{"formula": "CaPdAgZn", "sg": "R3m", "xc": "DFT (r2SCAN)", "a [angstrom]": 4.430, "cell parameter along the c axis [angstrom]": 14.65, "theoretical density [g/cm^3]": 6.401, "average nearest-neighbor distance [angstrom]": 2.709, "minimum nearest-neighbour distance [angstrom]": 2.573}
{"formula": "GaSi2Y2", "sg": "P4/mbm", "case": "neutral V(Y), 30-atom simulation cell, with respect to the elemental phases", "xc": "DFT (r2SCAN)", "remark": "doubtful", "defect formation energy [eV]": 3.50}
{"formula": "Ni5Ge3", "sg": "P63/mcm", "case": "neutral Ni interstitial, 32-atom cell, Ni-rich", "xc": "DFT (PBEsol)", "defect formation energy [eV]": -0.14}
{"formula": "(10-10)-oriented Ga3Ir2NiTi3 surface", "sg": "P-62m", "case": "6.1 Å slab", "xc": "DFT (r2SCAN)", "WF [eV]": 4.44}
{"formula": "(11-20)-oriented CeO6Ti2 surface", "sg": "P-31m", "case": "5.1 Å slab", "measured": "bulk CeO6Ti2 (C2/m): band gap 2.7 eV", "xc": "HSE12", "calculated band gap [eV]": 4.14}
{"formula": "Au3Sb2", "case": "(0001) film, slab thickness of about 8 Å", "xc": "DFT (r2SCAN)", "remark": "doubtful", "WF [eV]": 4.44}
{"formula": "Mg2NiO3", "sg": "P-3m1", "case": "(11-20) surface, 4.5 Å film", "xc": "DFT (PBEsol)", "net magnetization [μB per atom]": 0.22}
{"formula": "AsIn7P3Sb3", "sg": "Cm", "case": "neutral P(In) (site 6 of 7), simulation box of 42 atoms", "xc": "hybrid DFT (HSE06)", "calculated energy gap between occupied and unoccupied states [eV]": 0.069}
{"formula": "(100)-oriented D022 Al3V surface", "case": "5.6 Å slab", "xc": "DFT (LDA)", "net magnetization [μB per atom]": 0.10}
{"formula": "Ca5Bi3O12", "sg": "P-62m", "case": "neutral Bi interstitial, 40-atom cell", "xc": "DFT (r2SCAN)", "density of electronic states g(E) within roughly 0.4 eV on either side of the Fermi level [states/eV per atom]": 0.154}
{"formula": "(001)-oriented NO2Zr6 surface", "sg": "Pnnm", "case": "19.4 Å slab", "xc": "hybrid DFT (HSE06)", "density of electronic states g(E) within roughly 0.2 eV on either side of the Fermi level [states/eV per atom]": 0.399}
{"formula": "ZrW2MoS8", "sg": "Cm", "case": "neutral W vacancy, 24-atom cell, from the pure elements", "xc": "PET-OMAD-S (machine-learned potential)", "remark": "doubtful: it includes the strain energy of another functional's geometry", "defect formation energy [eV]": 6.28}